Task: estimate the SevenNet-0 (machine-learned potential) result for ordered PbCd3S3.5Se0.5 in P3m1 (remark: without LO-TO splitting).
Answer: highest phonon wavenumber at q = 0 (without LO–TO splitting) 267 cm-1

Task: estimate the MACE-MPA-0 (machine-learned potential) result for CSi5Sn2 in P3m1 (remark: without LO-TO splitting).
Answer: highest phonon wavenumber at q = 0 (without LO–TO splitting) 695 cm-1

Q: What does OFR2 give for Cr3Te2Se2 in C2/m (spins alternating (010) planes) (remark: doubtful: it includes the strain energy of another functional's geometry)?
A: The ΔE vs. ferromagnetic start is 39.49 meV per Cr atom.

Task: estimate the r2SCAN result for Pt4Sc5Sn in P4/mmm ([100] axis strained uniaxially by +2.4%).
Answer: density ρ 9.889 g/cc, mean nearest-neighbour distance 2.877 Å and maximum distance from Sc to its first-shell neighbors 3.348 Å

Task: estimate the PBEsol result for HfPTi in P-62m (remark: doubtful: two programs disagree under PBEsol).
Answer: 589 nm extinction coefficient 3.570

Q: What does EAM (force field) give for MoPdTi2 in P4/mmm?
A: The bulk elastic modulus is 158 GPa.

Q: What does PBEsol give for TiFe2In in P4/mmm (spins up-up-down-down)?
A: The DOS within ~0.4 eV of E_F is 1.110 states/eV per atom, the maximum site-projected spin moment is 0.511 μB and the relative energy ΔE (FM start = 0) is 7.766 meV per Fe atom.

Q: What does PBEsol give for Au2Ca3Hg2Sb4 in P-3m1?
A: The V/N is 26.1 Å³ per atom.

Q: What does SevenNet-l3i5 (machine-learned potential) give for AgAu2In in I4/mmm?
A: The V/N is 19.0 Å³ per atom.

Q: What does r2SCAN+rVV10+SOC give for Se3Ti2 in R-3m ([11-20] axis strained by +2%, remaining dimensions unchanged)?
A: The calculated VBM–CBM gap is 0.00 eV.

Q: What does r2SCAN give for Ni2In-type strontium dihydride?
A: The formation energy from the elements is -0.62 eV/atom.
As measured, SrH2 (slightly distorted hcp, Pnma) has a formation enthalpy of -177.5 kJ/mol (298 K).

Task: estimate the TASK result for SnPbMg2Se2Te2 in P3m1.
Answer: E_onset (α = 10 μm⁻¹) 3.051 eV, power reflection coefficient at 589 nm 22.06 %, n at 589 nm 2.771, 589 nm extinction coefficient 0.000, n at 193 nm 1.037 and 193 nm extinction coefficient 1.481

Task: estimate the r2SCAN result for CaBi2Ta2O9 in I4/mmm.
Answer: formation energy from the elements -2.59 eV/atom

Q: What does r2SCAN give for PtBr3 in P321?
A: The density ρ is 6.557 g/cc, the mean nearest-neighbour distance is 2.531 Å, the lattice parameter a is 6.465 Å, the c is 9.126 Å and the mean Br-site bond distance (CN = 2) is 2.564 Å.
In the lab, PtBr3 (R-3) shows a density of 6.504 g/cm³.

Task: estimate the LDA result for O8RhSSe in Cm (under 2 GPa pressure).
Answer: magnetic moment per atom 0.09 μB/atom

Task: estimate the HLE17 result for CuTa2O6 in P42/mnm.
Answer: maximum site-projected spin moment 0.592 μB